free-standing TiO2(001) thin film (rutile, P42/mnm, 10 cation layers), cell: 2×2, cell area: 84 Å², H2O uptake: 8 per face per cell by LDA on r2SCAN+rVV10 geometries (remark: not checked against measurements; these methods wrongly put other TiO2 phases below rutile) => ΔE vs. bulk rutile (P42/mnm) + free H2O at 0 K -201.6 meV per cation
free-standing GeO2(101) thin film (rutile, P42/mnm, 6 cation layers), cell: 2×1, cell area: 46 Å², H2O uptake: 5 per face per cell by LDA on r2SCAN+rVV10 geometries (remark: not checked against measurements) => ΔE vs. bulk rutile (P42/mnm) + free H2O at 0 K -316.4 meV per cation